First-principles data

Formula	Case	Method	Remark	Result
oxygen in-diffusion at Rh(111)	most weakly bound atom of a 10.6 atoms/nm² O adlayer (6 per cell), the rest remaining adsorbed, from its most stable subsurface site within 2.15 Å of the surface to its most stable site at a depth of 2.15–4.3 Å	r2SCAN+rVV10 on rescaled rev-vdW-DF2 geometries	not checked against measurements; the slab may have a lower magnetic state	overall barrier (without zero-point energy) 2.11 eV
rutile TiO2 with 1 Pb_Ti and 2 H_i per 8-f.u. cell	lowest in energy of the arrangements tried, relaxed to σij = 0, Cm space group, indexed on the ideal rutile cell with a ≤ b	PBEsol on r2SCAN+rVV10 geometries	not checked against measurements	mean Born effective charge of O along a -2.58 e; mean Born effective charge of O along b -2.75 e; mean Born effective charge of O along c -3.01 e; mean Born effective charge of H along a 0.62 e; mean Born effective charge of H along b 0.46 e; mean Born effective charge of H along c 0.34 e